First-principles data

Calculations on trigonal Ga₃PAs₂ (#156) ((0001) in-plane biaxial strain of -1.5%) with GGA-PBE yield a lowest optical phonon at the zone centre (negative if imaginary) of 55.94 cm⁻¹.
Calculations on tetragonal Ni₂Mo (#139) with PET-OMat-S (machine-learned potential) yield a lowest optical phonon at the zone centre (negative if imaginary) of 176.5 cm⁻¹.
With GGA-PBEsol, we obtain for trigonal ZnCdO₂ (#156) ((0001) in-plane biaxial strain of +2%) a lowest optical phonon at the zone centre (negative if imaginary) of 69.82 cm⁻¹.
With r2SCAN+D3(BJ)-ATM, we obtain for rhombohedral Sn₃ZrS₈ (#166) (-0.8% uniaxial deformation along [0001]) a lowest optical phonon at the zone centre (negative if imaginary) of 30.14 cm⁻¹.
Calculations on wurtzite GaN (#186) ((0001) in-plane biaxial strain of -2%) with GGA-PBE yield a lowest optical phonon at the zone centre (negative if imaginary) of 134.1 cm⁻¹, a mean electronic relative permittivity of 5.876 and a long-wavelength refractive index (mean over directions) of 2.424. Experimentally, unstrained GaN (P63mc) has an electronic permittivity of 5.35. Experimentally, unstrained GaN (wurtzite, P63mc) has a refractive index of 2.5 (298 K, near band gap energy).
Calculations on monoclinic Al₆P₂As₃Sb (#8) (+1.6% uniaxial deformation along [001]) with PET-MAD-S 1.6 (machine-learned potential) yield a lowest optical phonon at the zone centre (negative if imaginary) of 81.21 cm⁻¹.
Calculations on 1T-TiSe₂ (at p = 1.5 GPa) with PBE+D3(BJ) yield a lowest optical phonon at the zone centre (negative if imaginary) of 142.9 cm⁻¹.
Calculations on tetragonal Ca₂SrF₆ (#139) ((001) in-plane biaxial strain of -2%) with GGA-PBE yield a lowest optical phonon at the zone centre (negative if imaginary) of 101.2 cm⁻¹, a mean electronic relative permittivity of 2.273, a long-wavelength refractive index (mean over directions) of 1.508 and a birefringence (extraordinary less ordinary index) of 0.013.
Calculations on KBiRu2O6 (Imm2) with SevenNet-l3i5 (machine-learned potential) yield a lowest optical phonon at the zone centre (negative if imaginary) of 41.97 cm⁻¹.
With GGA-PBE, we obtain for wurtzite BN ((10-10) in-plane biaxial strain of +2%) a lowest optical phonon at the zone centre (negative if imaginary) of 465.9 cm⁻¹.
With GGA-PBEsol, we obtain for tetragonal Mg₄SSeTe₂ (#111) (+1% biaxial (001) strain at constant perpendicular cell length) a lowest optical phonon at the zone centre (negative if imaginary) of 58.29 cm⁻¹, a mean electronic relative permittivity of 5.138 and a long-wavelength refractive index (mean over directions) of 2.267.
Calculations on wurtzite CdTe (P63mc) (+1.6% biaxial strain in the (0001) plane, other dimensions held) with GGA-PBEsol yield a lowest optical phonon at the zone centre (negative if imaginary) of 29.53 cm⁻¹.
Calculations on 1T-HfSe₂ with optB88-vdW yield a lowest optical phonon at the zone centre (negative if imaginary) of 90.45 cm⁻¹.
With MACE-MPA-0+D3(BJ) (machine-learned potential), we obtain for tetragonal Zr₃Sr₂BaO₉ (#123) a lowest optical phonon at the zone centre (negative if imaginary) of -66.40 cm⁻¹.
With PET-MAD-S 1.6 (machine-learned potential), we obtain for monoclinic AlIn₄P₅ (#8) a lowest optical phonon at the zone centre (negative if imaginary) of 63.31 cm⁻¹.
With EAM (force field), we obtain for tetragonal CuAl (#123) (-0.75% uniaxial deformation along [110]) (remark: doubtful: it relaxed to a cell whose proportions differ from the given one's by over 8%) a lowest optical phonon at the zone centre (negative if imaginary) of 251.7 cm⁻¹.